SrCa3Cd2 [P6/mmm]; r2SCAN meta-GGA; polarization contrast in reflectance at 350 nm 12 points